wurtzite beryllium oxide (space group P6$_3$mc, hexagonal), substitutional fluorine impurity at the oxygen site adjacent to a substitutional lithium impurity at the beryllium site, defect charge of 0 | r2SCAN (remark: such values missed their lab check, which had only other elements) | average change in beryllium 1s binding energy from its perfect-crystal value for 3 atoms 2.2 Å from the defect center (initial-state approximation): 0.67 eV | average change in beryllium 1s binding energy from its perfect-crystal value for 2 atoms 2.8 Å from the defect center (initial-state approximation): -0.27 eV | average change in beryllium 1s binding energy from its perfect-crystal value for 2 atoms 3.4 Å from the defect center (initial-state approximation): -0.34 eV